DFT results

Q: What does DFT-r2SCAN give for monoclinic ScZr15Si16 (scandium zirconium silicide) (Cm)?
A: The enthalpy of formation is -0.97 eV/atom.

Q: What does DFT-r2SCAN give for monoclinic boron carbide (Cm)?
A: The enthalpy of formation is -0.13 eV/atom.
Experimentally, B4C (R-3m) has a formation enthalpy of -71.1 kJ/mol, or -0.147 eV/atom (298.15 K).

Q: What does r²SCAN+rVV10 give for orthorhombic Rh3SbTe (Pmc2_1)?
A: The enthalpy of formation is -0.34 eV/atom.

Q: What does DFT-r2SCAN give for triclinic Ba4Au7ScF32 (barium gold scandium fluoride) (P1)?
A: The enthalpy of formation is -2.35 eV/atom.

Task: estimate the B3LYP result for monoclinic Lu7Bi8AlO32 (lutetium bismuth aluminum oxide) (C2).
Answer: enthalpy of formation -2.01 eV/atom

Q: What does r²SCAN+rVV10 give for cubic Pb2MgTeO6?
A: The enthalpy of formation is -1.70 eV/atom.

Task: estimate the DFT-HSE06 result for BaTa2O6 (Pmc21).
Answer: enthalpy of formation -3.10 eV/atom

Q: What does r²SCAN+rVV10 give for orthorhombic CdZn4Se4S (Imm2)?
A: The enthalpy of formation is -0.82 eV/atom.

Task: estimate the DFT-r2SCAN result for triclinic FeZr7O16 (iron zirconium oxide) (P1).
Answer: enthalpy of formation -3.38 eV/atom

Q: What does r²SCAN+rVV10 give for platinum?
A: The enthalpy of formation is 0.00 eV/atom.

Task: estimate the DFT-r2SCAN result for triclinic Sc23MoSe24S24 (P1).
Answer: enthalpy of formation -1.64 eV/atom

Task: estimate the DFT-r2SCAN result for tetragonal Cr11Ru4 intermetallic (P4_2/mnm).
Answer: enthalpy of formation 0.26 eV/atom

Task: estimate the r²SCAN+rVV10 result for tetragonal K2CdGeS4 (I-42m).
Answer: enthalpy of formation -1.04 eV/atom

Q: What does DFT-PBEsol give for ThOs2Ge2 (I4/mmm)?
A: The enthalpy of formation is -0.45 eV/atom.

Task: estimate the DFT-r2SCAN result for SmMn6Ge6 (P6/mmm).
Answer: enthalpy of formation -0.27 eV/atom

Q: What does DFT-r2SCAN give for Bi2Ga4O9 (Pbam)?
A: The enthalpy of formation is -1.84 eV/atom.

Q: What does DFT-r2SCAN give for orthorhombic Fe5Co6Si (iron cobalt silicide) (Immm)?
A: The enthalpy of formation is -0.27 eV/atom.

Q: What does DFT-r2SCAN give for orthorhombic Ce4Sn3O4 (cerium tin oxide) (Amm2)?
A: The enthalpy of formation is -2.47 eV/atom.

Q: What does HSE06+D3 give for HgZrS2 (C2/m)?
A: The enthalpy of formation is -1.26 eV/atom.

Task: estimate the DFT-HSE06 result for rhombohedral GdBiO3 (gadolinium bismuth oxide) (R-3).
Answer: enthalpy of formation -2.28 eV/atom

Task: estimate the r²SCAN+rVV10 result for wurtzite InSb (P63mc).
Answer: enthalpy of formation -0.19 eV/atom
Measurements on InSb (zincblende, F-43m) find a formation enthalpy of -29.3 kJ/mol (298 K).

Task: estimate the DFT-r2SCAN result for tetragonal Nb5Cu intermetallic (P4/mmm).
Answer: enthalpy of formation 0.04 eV/atom

Task: estimate the r²SCAN+rVV10 result for monoclinic Rb5O2 (rubidium oxide) (C2/m).
Answer: enthalpy of formation -0.93 eV/atom

Task: estimate the r²SCAN+U result for tetragonal SrV4O9 (strontium vanadium oxide) (P4/n).
Answer: enthalpy of formation -2.65 eV/atom

Task: estimate the DFT-r2SCAN result for orthorhombic Fe3B4 (iron boride) (Immm).
Answer: enthalpy of formation -0.16 eV/atom

Task: estimate the DFT-r2SCAN result for tetragonal Ni2Pd intermetallic (I4/mmm).
Answer: enthalpy of formation 0.04 eV/atom

Q: What does r²SCAN+rVV10 give for monoclinic magnesium indium sulfide (C2/m)?
A: The enthalpy of formation is -1.01 eV/atom.

Q: What does DFT-r2SCAN give for monoclinic AgMgGaTe3 (silver magnesium gallium telluride) (Cm)?
A: The enthalpy of formation is -0.55 eV/atom.

Q: What does r²SCAN+rVV10 give for trigonal HfNb2C3 (hafnium niobium carbide) (P-3m1)?
A: The enthalpy of formation is -0.84 eV/atom.

Q: What does DFT-PBEsol give for β-Nb2C (P-31m)?
A: The enthalpy of formation is -0.55 eV/atom.
Measurements on Nb2C (phase not stated) find a formation enthalpy of -194.97 kJ/mol, or -0.67359 eV/atom (298 K).

Q: What does DFT-r2SCAN give for tetragonal NaInS2 (sodium indium sulfide) (I-42d)?
A: The enthalpy of formation is -1.07 eV/atom.

Task: estimate the DFT-r2SCAN result for NaCl-type terbium phosphide.
Answer: enthalpy of formation -1.88 eV/atom